Simulation summary

## PbBi4S7 [Cm]
HSE06 results
calculated electronic band gap: 1.36 eV

## LaYLiAl [P4mm]
HSE06 results
calculated electronic band gap: 0.00 eV

## CoNi2Al3 [P-3m1]
r2SCAN results
elastic stiffness constant C33: 372.9 GPa
elastic stiffness constant C44: 59.81 GPa
ν (Hill average): 0.334
longitudinal sound velocity v_l (polycrystalline): 6.678 km s⁻¹
transverse elastic wave velocity in the polycrystal: 3.336 km s⁻¹
Debye temperature (elastic): 492.1 K

## silver selenogallate (AgGaSe2) [Cm]
PBEsol results
density of electronic states g(E) within roughly 0.4 eV on either side of the Fermi level: 0.216 states/eV per atom
ΔE vs. I-42d order: 116.8 meV per atom

## chalcopyrite cadmium silicon diarsenide, -2.25% isotropic strain within the (100) plane
PBEsol results
calculated minimum vertical band gap: 0.673 eV
experiment: unstrained CdSiAs2 (chalcopyrite, I-42d): band gap = 1.55 eV (at Γ)

## dialuminum tritelluride (Al2Te3) [I41md]
SevenNet-l3i5 (machine-learned potential) results
formation enthalpy: -0.45 eV per atom
experiment: Al2Te3 (phase not stated): formation enthalpy = -78 kcal/mol (298 K, combustion microbomb calorimetry)

## Pd4Cu3Sn2 [C2/m]
r2SCAN results
density of electronic states g(E) within roughly 0.2 eV on either side of the Fermi level: 0.269 states/eV per atom

## NbOBrI2 [C2/m], pressure: 1 GPa
rev-vdW-DF2 results
calculated electronic band gap: 0.70 eV

## ZrSc5Ru8In2 [P2/m]
MACE-MPA-0 (machine-learned potential) results
formation enthalpy: -0.44 eV per atom

## Cu6BiSn [P-6m2]
SevenNet-l3i5 (machine-learned potential) results
K_0: 87 GPa

## Co3Pt4Cu5 [P3m1], uniaxial strain ∥ [11-20]: -1.5%
EAM (force field) results
cell volume per atom: 12.7 A^3/atom

## PbCd2ZnSe4 [P1], P1 configuration, 54% heteroatomic pairs
LDA results
remark: doubtful: it includes the strain energy of another functional's geometry
relative energy taking the Cm atomic ordering with 46% unlike-species pairs as zero: -22.64 meV per atom

## SnSi2O6 [C222], C222 configuration, 33% heteroatomic pairs
PBEsol results
cell volume per atom: 16.0 A^3/atom

## Al6As5Sb [P3m1]
LDA results
hole effective mass (harmonic mean over directions): 0.283 m₀

## LaInOSe2 [P4/nmm]
PBEsol results
calculated minimum vertical band gap: 0.783 eV

## Co3Al2 [P4/mmm]
PBEsol+SOC results
density of electronic states g(E) within roughly 0.2 eV on either side of the Fermi level: 0.679 states/eV per atom
largest on-site spin moment: 1.777 μ_B
maximum magnitude of the site-projected orbital moment: 0.072 μ_B